Computed values

| compound | space group | functional | effective mass of electrons [mₑ] |
|---|---|---|---|
| lead lanthanum oxide (PbLa2O4) | No. 63 | PBE | 0.64 |
| cadmium indium aluminum oxide (CdInAlO4) | No. 160 | PBE+D3 | 0.23 |